Task: estimate the DFT-r2SCAN result for the (310) face of A15 AlMo3 (#223).
Answer: surface energy σ 3.1 J/m2

Q: What does r2SCAN+rVV10 give for the (001) face of LuCs3I6 (#5)?
A: The surface energy σ is 0.1 J/m2.

Task: estimate the DFT-r2SCAN result for the (113) face of AuSmSb2 (#129).
Answer: surface energy σ 0.8 J/m2

Q: What does DFT-r2SCAN give for the (110) face of D03 GaFe3 (#225)?
A: The surface energy σ is 1.9 J/m2.

Task: estimate the DFT-r2SCAN result for the (001) surface of ZrTiPd (Amm2).
Answer: surface energy σ 1.7 J/m2

Q: What does r2SCAN+rVV10 give for the (0001) face of BeK4P2 (#166)?
A: The surface energy σ is 0.2 J/m2.

Task: estimate the DFT-r2SCAN result for the (12-32) surface of GaAl7O12 (R-3).
Answer: surface energy σ 1.9 J/m2

Q: What does DFT-r2SCAN give for the (101) face of Ga2Fe5Si (#123)?
A: The surface energy σ is 1.7 J/m2.